First-principles data

[r2SCAN+rVV10] 1,2,4-triazole adsorbed on hydroxylated monoclinic ZrO2(-111), with 4.5 bridging OH per nm², molecular adsorbate, areal density 0.75 nm⁻²: shortest N_ads–Zr_surf bond distance = 2.42 Å, shortest H-bond distance r(H···O), adsorbate N-H donor = 1.78 Å, largest Δr(N–H) upon adsorption = 0.032 Å, largest Δr(C–N) upon adsorption = -0.013 Å, largest Δr(C–H) upon adsorption = 0.000 Å